Calculated properties

diamond-cubic Ge (Fd-3m) with 3.12% of its atoms replaced by V (1.4×10²¹ cm⁻³), periodic array of neutral dopants, at the undoped r2SCAN lattice, conduction band edge taken at L
functional: r2SCAN
remark: the same calculation in HSE06 missed its lab check
SOC-induced change in optical effective mass (undoped host, rigid bands, same hole concentration): 9 %

Si$_{3}$Ge (P-4m2) doped with boron to 3.8×10²⁰ cm⁻³ (1.04% of the silicon sites), ordered alloy, periodic array of neutral dopants, site beside 4 Si, at the undoped r2SCAN lattice, site symmetry -42m
functional: r2SCAN
remark: the same calculation in HSE06 missed its lab check; another form is close in energy, and other methods may prefer it
SOC-induced change in optical effective mass (undoped host, rigid bands, same hole concentration): 8 %

I-doped 2H-MoSe$_{2}$ (P63/mmc) with 1% of Se sites substituted (3.2×10²⁰ cm⁻³), layered bulk, ordered array of neutral dopants, undoped r2SCAN+rVV10 cell
functional: r2SCAN on r2SCAN+rVV10 geometries
remark: the same calculation in HSE06 missed its lab check
spin-orbit correction to the optical effective mass m*$_{opt}$ in a rigid-band model of the pristine host at equal electron density: 0.0 %

cubic BN (F-43m) with Ge/(Ge+B) = 3.12% (2.7×10²¹ cm⁻³), neutral dopants arranged periodically, cell fixed to the undoped r2SCAN cell
functional: r2SCAN
remark: the same calculation in HSE06 missed its lab check
spin-orbit correction to the optical effective mass m*$_{opt}$ in a rigid-band model of the pristine host at equal electron density: 0.0 %

Ia-3 In$_{2}$O$_{3}$ containing 1.9×10²¹ Se atoms/cm³ in place of 6.25% of the In atoms, ordered neutral dopants, site coordinated by 6 O, undoped-host r2SCAN lattice, point symmetry 1
functional: r2SCAN
remark: the same calculation in HSE06 missed its lab check; another form is close in energy, and other methods may prefer it
spin-orbit correction to the optical effective mass m*$_{opt}$ in a rigid-band model of the pristine host at equal electron density: 0.0 %

1.4×10²¹ cm⁻³ Si-doped InAlP$_{2}$ (P-4m2 host, In-site dopant fraction 12.5%), long-range-ordered alloy, regularly spaced neutral dopants, constrained to the pristine r2SCAN cell
functional: r2SCAN
remark: the same calculation in HSE06 missed its lab check
spin-orbit correction to the optical effective mass m*$_{opt}$ in a rigid-band model of the pristine host at equal electron density: 1 %